Simulation summary

Formula & Case & Method & Remark & Result \\
\hline
single gas-phase pair of neutral K and Co atoms & most stable electronic state found within the spin-unrestricted approach & scalar-relativistic r²SCAN & - & N↑ − N↓ at 1.1 Å separation 0.00; N↑ − N↓ at 1.2 Å separation 0.00; N↑ − N↓ at 1.3 Å separation 0.00; N↑ − N↓ at 1.4 Å separation 0.00; N↑ − N↓ at 1.5 Å separation 0.00; N↑ − N↓ at 1.6 Å separation 2 \\
single gas-phase pair of neutral Mg and Cs atoms & most stable electronic state found within the spin-unrestricted approach & scalar-relativistic r²SCAN & - & N↑ − N↓ at 3.5 Å separation 1; N↑ − N↓ at 3.75 Å separation 1 \\
single gas-phase pair of neutral Mn and Ag atoms & most stable electronic state found within the spin-unrestricted approach & scalar-relativistic LDA & unlike r2SCAN's & N↑ − N↓ at 1.5 Å separation 4 \\
single gas-phase pair of neutral Ag and Pb atoms & most stable electronic state found within the spin-unrestricted approach & scalar-relativistic LDA & unlike r2SCAN's & N↑ − N↓ at 1.6 Å separation 1 \\
single gas-phase pair of neutral N and Lu atoms & most stable electronic state found within the spin-unrestricted approach & scalar-relativistic MP2 & less sure, as one determinant describes the pair poorly; unlike r2SCAN's & N↑ − N↓ at 1.1 Å separation 2; N↑ − N↓ at 1.2 Å separation 2; N↑ − N↓ at 1.4 Å separation 0.00 \\
single gas-phase pair of neutral Cu and As atoms & most stable electronic state found within the spin-unrestricted approach & scalar-relativistic LDA & unlike r2SCAN's & N↑ − N↓ at 0.45 Å separation 2 \\
single gas-phase pair of neutral Ru and Xe atoms & most stable electronic state found within the spin-unrestricted approach & scalar-relativistic MP2 & unlike r2SCAN's & N↑ − N↓ at 0.5 Å separation 2; N↑ − N↓ at 2.6 Å separation 2 \\
single gas-phase pair of neutral Ge and Ir atoms & most stable electronic state found within the spin-unrestricted approach & scalar-relativistic Hartree-Fock & unlike r2SCAN's & N↑ − N↓ at 0.9 Å separation 3; N↑ − N↓ at 1 Å separation 3 \\
single gas-phase pair of neutral N and Al atoms & most stable electronic state found within the spin-unrestricted approach & scalar-relativistic r²SCAN & - & N↑ − N↓ at 0.07 Å separation 2; N↑ − N↓ at 0.1 Å separation 2; N↑ − N↓ at 0.15 Å separation 0.00; N↑ − N↓ at 0.2 Å separation 0.00; N↑ − N↓ at 0.25 Å separation 0.00; N↑ − N↓ at 0.3 Å separation 0.00 \\
single gas-phase pair of neutral Ge and Rh atoms & most stable electronic state found within the spin-unrestricted approach & scalar-relativistic Hartree-Fock & unlike r2SCAN's & N↑ − N↓ at 0.6 Å separation 3; N↑ − N↓ at 0.7 Å separation 3; N↑ − N↓ at 0.8 Å separation 3; N↑ − N↓ at 1.1 Å separation 3 \\
single gas-phase pair of neutral S and Re atoms & most stable electronic state found within the spin-unrestricted approach & scalar-relativistic ωB97M-V & unlike r2SCAN's & N↑ − N↓ at 2 Å separation 3 \\
single gas-phase pair of neutral Ti and I atoms & most stable electronic state found within the spin-unrestricted approach & scalar-relativistic MP2 & unlike r2SCAN's & N↑ − N↓ at 1 Å separation 1; N↑ − N↓ at 1.3 Å separation 3 \\
an isolated pair of neutral K and La atoms & lowest electronic state found, spin-unrestricted & scalar-relativistic CCSD(T) & less sure, as one determinant describes the pair poorly; unlike r2SCAN's & N↑ − N↓ at 0.4 Å separation 2 \\
single gas-phase pair of neutral O and Si atoms & most stable electronic state found within the spin-unrestricted approach & scalar-relativistic r²SCAN & - & N↑ − N↓ at 0.35 Å separation 2; N↑ − N↓ at 0.4 Å separation 2; N↑ − N↓ at 0.45 Å separation 2; N↑ − N↓ at 0.5 Å separation 2; N↑ − N↓ at 0.6 Å separation 2; N↑ − N↓ at 0.7 Å separation 2 \\
single gas-phase pair of neutral Ca and Fe atoms & most stable electronic state found within the spin-unrestricted approach & scalar-relativistic r²SCAN & - & N↑ − N↓ at 0.5 Å separation 2; N↑ − N↓ at 0.6 Å separation 0.00; N↑ − N↓ at 0.7 Å separation 0.00; N↑ − N↓ at 0.8 Å separation 0.00; N↑ − N↓ at 0.9 Å separation 0.00; N↑ − N↓ at 1 Å separation 0.00 \\
single gas-phase pair of neutral Co and Br atoms & most stable electronic state found within the spin-unrestricted approach & scalar-relativistic MP2 & unlike r2SCAN's & N↑ − N↓ at 1 Å separation 0.00 \\